When TbY₃S₆ in P2₁/m is calculated with r²SCAN, the hole mass (along [10−1]) is 0.37 m_e, the hole mass (along b) is 1.8 m_e and the hole mass (at 3° from [101]) is 2.2 m_e.
We ran r²SCAN on LiIn(SeO4)2 in C2/m and found that its hole mass (along b) is 1.4 m_e, its hole mass (at 9° from the normal to the ab plane) is 5.2 m_e and its hole mass (at 9° from a) is 8.1 m_e.
When Cs₂CeS₃ in Cmcm is calculated with r2SCAN+rVV10, the hole mass (along c) is 1.0 m_e, the hole mass (along b) is 2.0 m_e and the hole mass (along a) is 15 m_e.
We ran r2SCAN+rVV10 on Sn₃S₂Br₂ in C2/m and found that its hole mass (at 30° from the normal to the ab plane) is 0.19 m_e, its hole mass (along b) is 0.82 m_e and its hole mass (at 12° from [10−1]) is 1.1 m_e.
We ran r2SCAN+rVV10 on Na₂Pb₂O₃ in C2/m and found that its hole mass (along c) is 0.65 m_e, its hole mass (along b) is 2.8 m_e and its hole mass (normal to the bc plane) is 29 m_e.
When MgSeO4 in Cmcm is calculated with r²SCAN, the hole mass (along a) is 1.2 m_e, the hole mass (along c) is 3.3 m_e and the hole mass (along b) is 9.9 m_e.
When Sr₃Ir₂H₁₂ in P-3m1 is calculated with r²SCAN, the hole mass (in the ab plane) is 9.8 m_e and the hole mass (along c) is 7.6 m_e.
When Rb₃HCl₂ in P-3m1 is calculated with r2SCAN+rVV10, the hole mass (in the ab plane) is 5.6 m_e.
When Ba₃La₂UN₆ in C2/m is calculated with r²SCAN, the hole mass (along [101]) is 0.62 m_e, the hole mass (along b) is 0.72 m_e and the hole mass (at 2° from [10−1]) is 2.7 m_e.
When BaAgRhF₆ in P312 is calculated with r²SCAN, the hole mass (in the ab plane) is 50 m_e and the hole mass (along c) is 24 m_e.
We ran r2SCAN+rVV10 on C₂H₁₀N₂O₆P₂Zn₂ in P2₁/c and found that its hole mass (at 16° from the normal to the bc plane) is 2.8 m_e, its hole mass (along b) is 5.8 m_e and its hole mass (at 16° from c) is 6.7 m_e.
We ran r²SCAN on Au7P10I in P-62m and found that its hole mass (in the ab plane) is 0.48 m_e and its hole mass (along c) is 1.6 m_e.
We ran r2SCAN+rVV10 on Rb₃Ho₂BiS₆ in C2/m and found that its hole mass (along a) is 1.0 m_e, its hole mass (along b) is 1.2 m_e and its hole mass (normal to the ab plane) is 13 m_e.
When TlMnTiCl₆ in Cc is calculated with r2SCAN+U+rVV10, the hole mass (along b) is 5.1 m_e and the hole mass (at 10° from a) is 13 m_e.
When SrZrF₆ in R-3m is calculated with r²SCAN, the hole mass (in the ab plane) is 2.1 m_e and the hole mass (along c) is 13 m_e.
We ran r2SCAN+rVV10 on LaInSe₂ in R-3m and found that its hole mass (in the ab plane) is 0.42 m_e and its hole mass (along c) is 0.21 m_e.
We ran r²SCAN on MgAl₂S₄ in I-4 and found that its hole mass (in the ab plane) is 4.0 m_e and its hole mass (along c) is 5.3 m_e.
We ran r²SCAN on Be₂TeSe in I-42d and found that its hole mass (in the ab plane) is 0.60 m_e and its hole mass (along c) is 0.55 m_e.
We ran r²SCAN on orthorhombic perovskite GdRuO₃ and found that its hole mass (along a) is 1.5 m_e, its hole mass (along c) is 2.0 m_e and its hole mass (along b) is 22 m_e.
We ran r2SCAN+U on CoSiO₃ orthopyroxene and found that its hole mass (along a) is 14 m_e and its hole mass (along c) is 36 m_e.
When CaTa₂O₆ in C2/m is calculated with r²SCAN, the hole mass (at 11° from the normal to the bc plane) is 0.92 m_e, the hole mass (at 11° from c) is 1.9 m_e and the hole mass (along b) is 19 m_e.
When K₂DyHoO₄ in P2/m is calculated with r²SCAN, the hole mass (along b) is 1.5 m_e, the hole mass (along a) is 1.5 m_e and the hole mass (normal to the ab plane) is 7.1 m_e.
When Li4PuO5 in I4/m is calculated with r²SCAN, the hole mass (in the ab plane) is 26 m_e and the hole mass (along c) is 39 m_e.
We ran r2SCAN+rVV10 on Tl₃Sm₂TmSe₆ in C2/m and found that its hole mass (normal to the ab plane) is 0.17 m_e, its hole mass (along a) is 0.42 m_e and its hole mass (along b) is 0.43 m_e.
We ran r2SCAN+rVV10 on C₁₆H₁₇NO₂ in P-1 and found that its hole mass (at 20° from [011]) is 20 m_e and its hole mass (at 16° from [01−1]) is 41 m_e.
When Sr₂SeF₂ in I4/mmm is calculated with r²SCAN, the hole mass (in the ab plane) is 0.61 m_e.
We ran r2SCAN+rVV10 on Ba₂SeS in R-3m and found that its hole mass (in the ab plane) is 0.98 m_e and its hole mass (along c) is 0.94 m_e.
When CsGdZnS₃ in Cmcm is calculated with r2SCAN+rVV10, the hole mass (along a) is 0.43 m_e, the hole mass (along c) is 4.3 m_e and the hole mass (along b) is 6.5 m_e.
We ran r²SCAN on BaZnOSe in P6₃mc and found that its hole mass (in the ab plane) is 0.89 m_e and its hole mass (along c) is 2.7 m_e.
When AgTiO(PO4) in Pna21 is calculated with r²SCAN, the hole mass (along b) is 5.1 m_e and the hole mass (along a) is 6.4 m_e.
When NpHCl2 in P63/mmc is calculated with r2SCAN+rVV10, the hole mass (in the ab plane) is 9.4 m_e.
We ran r2SCAN+rVV10 on RhI₂Br in C2/m and found that its hole mass (along b) is 1.8 m_e, its hole mass (along c) is 2.4 m_e and its hole mass (normal to the bc plane) is 3.1 m_e.